First-principles data

Calculations on yttrium hypocarbide electride (R3̄m, #166) (+1.6% biaxial strain in (0001), no Poisson relaxation) with PET-OMAD-S (machine-learned potential) (remark: without LO-TO splitting) yield a highest phonon wavenumber at q = 0 (without LO–TO splitting) of 391 1/cm. Calculations on tetragonal TaCoAl₅ (P4/mmm, #123) with DFT (r2SCAN) yield a V/N of 15 Å3/atom. Calculations on tetragonal SrAcInO₄ (I4mm, #107) with DFT-PBEsol yield a V/N of 16 Å3/atom. Calculations on monoclinic CdZn₂Te₃ (Cc, #9) with hybrid DFT (HSE06) yield a calculated direct band gap of 1.955 eV. With PET-OMat-S (machine-learned potential), we obtain for tetragonal Zr₄PdPt (P4/mmm, #123) a frequency of the lowest Γ-point optical mode (negative values denote imaginary frequencies) of 72.95 1/cm. With DFT (r2SCAN), we obtain for rhombohedral ScAlPAs (R3m, #160) (+0.5% biaxial strain parallel to (112̄0)) a calculated electronic band gap of 1.2 eV. Calculations on InHCl2 (R-3m) with DFT (LDA) (remark: without LO-TO splitting) yield a highest phonon wavenumber at q = 0 (without LO–TO splitting) of 949 1/cm. With DFT-PBEsol, we obtain for Ca4Cd (I4/m) a V/N of 35 Å3/atom. Calculations on cubic MnCo (Pm3̄m, #221) with DFT-PBEsol yield a V/N of 11 Å3/atom. With PET-MAD-S 1.6 (machine-learned potential), we obtain for tetragonal PtCu₂Zn₃ (P4/mmm, #123) a frequency of the lowest Γ-point optical mode (negative values denote imaginary frequencies) of 78.60 1/cm. With PET-MAD-S 1.6 (machine-learned potential), we obtain for monoclinic HfTiMo₂Si₄ (Pm, #6) (remark: doubtful: it relaxed to a cell whose proportions differ from the given one's by over 8%) a bulk modulus B of 175 GPa. With DFT (r2SCAN), we obtain for orthorhombic In₃Al₂P₃As₂ (Imm2, #44) (+1% biaxial strain parallel to (001)) a V/N of 25 Å3/atom. Calculations on FeSi (Pm-3m) (-1% biaxial strain in the (110) plane) with hybrid DFT (HSE06) yield a frequency of the lowest Γ-point optical mode (negative values denote imaginary frequencies) of 310.7 1/cm. Calculations on cubic MoAl (Fd3̄m, #227) with DFT-PBEsol (remark: doubtful) yield a Fermi-surface average of vF of 4.558 10⁵ m/s. With DFT-PBEsol, we obtain for tetragonal BaAl₂Se₄ (I422, #97) a V/N of 28 Å3/atom. With PET-OMat-S (machine-learned potential), we obtain for orthorhombic Pt₂Pd₂In (Immm, #71) (remark: without LO-TO splitting) a highest phonon wavenumber at q = 0 (without LO–TO splitting) of 182 1/cm.